Computed values

[derived from a search for surface states (r²SCAN+rVV10)] Ag2Ga2Se3S in C2 (remark: may differ on a face or cut of like energy): bulk bandgap retention at the surface with a semilocal functional = 100 %
[derived from a search for surface states (r²SCAN)] Ga2Ti2O7 in P21/c: bulk bandgap retention at the surface with a semilocal functional = 84 %
[derived from a search for surface states (r²SCAN)] HfZnN2 in P3m1: bulk bandgap retention at the surface with a semilocal functional = 91 %
[derived from a search for surface states (r²SCAN)] Be2CaN2 in I4/mcm: bulk bandgap retention at the surface with a semilocal functional = 38 %
[derived from a search for surface states (r²SCAN)] ZnMg2As2 in P3m1 (remark: a learned potential puts a cut that couldn't be used 0.22 J/m² lower): bulk bandgap retention at the surface with a semilocal functional = 88 %
[derived from a search for surface states (r²SCAN)] Y2Ge2O7 in P41212: bulk bandgap retention at the surface with a semilocal functional = 89 %
[derived from a search for surface states (r²SCAN)] Cd3Cu2P10 in R3m (remark: a learned potential puts a cut that couldn't be used 0.06 J/m² lower): bulk bandgap retention at the surface with a semilocal functional = 68 %
[derived from a search for surface states (r²SCAN+rVV10)] GaCd2CuTe4 in I-42m (remark: may differ on a face or cut of like energy): bulk bandgap retention at the surface with a semilocal functional = 100 %